Calculated properties

Within PBEsol, Fe3CuAl4 [I4/mmm] is found to have a site magnetic moment (max.) of 0.66 μB, a μ_0M of 0.08 T and a magnitude of the spin polarization at the Fermi level of 54 %.
Within r²SCAN, AgMg2(PO4)2 [P2_1/c, No. 14] (remark: the magnetic order is undecided) is found to have a site magnetic moment (max.) of 0.50 μB, a μ_0M of 0.08 T and an energy advantage of parallel spin alignment over the best alternative arrangement of 0.0 meV per magnetic atom.
Within r²SCAN, ZrTi2Ru [F-43m, No. 216] is found to have a site magnetic moment (max.) of 1.32 μB, a μ_0M of 0.47 T, a magnitude of the spin polarization at the Fermi level of 14 % and an energy advantage of parallel spin alignment over the best alternative arrangement of 15 meV per magnetic atom.
Within r2SCAN+U, Ni2Sc2O5 [P-1, No. 2] is found to have a site magnetic moment (max.) of 1.68 μB, a μ_0M of 0.00 T and an energy advantage of parallel spin alignment over the best alternative arrangement of -64 meV per magnetic atom.
Mn5Pd4Sn3 [I4/mmm, No. 139] was studied in r²SCAN (remark: the magnetic order is undecided), where its site magnetic moment (max.) equals 4.22 μB, its μ_0M equals 0.25 T, its magnitude of the spin polarization at the Fermi level equals 8 % and its energy advantage of parallel spin alignment over the best alternative arrangement equals -109 meV per magnetic atom.
Within r²SCAN, CrRu4Ga2Al [P4/mmm, No. 123] (remark: the magnetic order is undecided) is found to have a site magnetic moment (max.) of 2.15 μB, a μ_0M of 0.12 T, a magnitude of the spin polarization at the Fermi level of 55 % and an energy advantage of parallel spin alignment over the best alternative arrangement of 1 meV per magnetic atom.
Nb4Tc2O15 [P-1] was studied in r²SCAN, where its site magnetic moment (max.) equals 1.35 μB, its μ_0M equals 0.00 T and its energy advantage of parallel spin alignment over the best alternative arrangement equals -131.7 meV per magnetic atom.
ScMnInBi3 [P63mc] was studied in r2SCAN+rVV10, where its site magnetic moment (max.) equals 4.16 μB, its μ_0M equals 0.29 T, its magnitude of the spin polarization at the Fermi level equals 32 % and its energy advantage of parallel spin alignment over the best alternative arrangement equals 15 meV per magnetic atom.